EuFHO (C2/m) was studied in DFT (r2SCAN), where its O–H nearest-neighbor distance equals 0.96 angstrom, its Eu–O nearest-neighbor distance equals 2.41 angstrom and its Eu–F nearest-neighbor distance equals 2.45 angstrom.